When an In atom (with a share of the trapped electrons; neighbours O at 2.22, 2.32 and 2.52 Å; nearest metal Zn at 3.06 Å; 3.89 Å from the defect) at interstitial H (charge -1; as a hydroxyl; nearest metals Zn at 2.4 Å, Ga at 2.4 Å, Ga at 2.8 Å, Ga at 3.4 Å and Ga at 3.6 Å) in amorphous InGaZnO4 (cooled at 270 K/ps) is calculated with HSE06 ΔSCF on r2SCAN geometries (remark: not checked against measurements; a learned potential made the glass; metals trap two of the electrons, and in HSE06 such forms are almost never as stable as charge +1; includes a lasting rearrangement of the glass; without the cell's charged background, about 0.2 eV higher per unit of positive charge), the core-level In 3d binding-energy shift (relative to its element's mean in the defect-free film) is -0.23 eV.